Simulation summary

With binary-encounter-Bethe (BEB) theory on Hartree-Fock orbitals with an ωB97M-V threshold, we obtain for gaseous SnCl(NH2) (name: amidochlorotin) (remark: not checked against measurements) a k<sub>ion</sub> (Maxwellian electrons, k<sub>BT</sub> = 2 eV) of 3.4e-16 m³/s, a k<sub>ion</sub> (Maxwellian electrons, k<sub>BT</sub> = 3 eV) of 2.7e-15 m³/s, a k<sub>ion</sub> (Maxwellian electrons, k<sub>BT</sub> = 5 eV) of 1.6e-14 m³/s and a k<sub>ion</sub> (Maxwellian electrons, k<sub>BT</sub> = 10 eV) of 7.8e-14 m³/s. With one-shot HSE06 on r2SCAN+rVV10 orbitals and geometries, we obtain for a substrate-free film of 5 cation planes cut parallel to (210) from a halite-type MgO crystal (Fm-3m) (pristine surface) (remark: not checked against measurements; the k-mesh can miss a band edge) an E<sub>ea</sub> relative to the bulk conduction-band edge (mean of both sides) of -0.48 eV.